Calculated properties

compound, system, theory, remark, potential energy (relative to the slab at rest and the projectile far away) [eV]
"silicon (111) terminated atop every surface silicon atom by hydrogen, with 5.2 hydrogen per nm² exchanged for fluorine", "one impact of a neutral 50 eV Ar atom, 0° incidence (along the normal), aimed 0.1 Å from the top Si atom, passing an H 1.5 Å above the top at 0.10 Å and an Si at the top at 0.10 Å, slab temperature 0 K, at the time the force on the projectile peaks", r²SCAN+rVV10 on r²SCAN geometries, "not checked against measurements; one trajectory, not a mean", 12.25